Calculations on InAlSb2 [P3m1] with DFT (PBEsol) yield a theoretical band gap of 0.41 eV.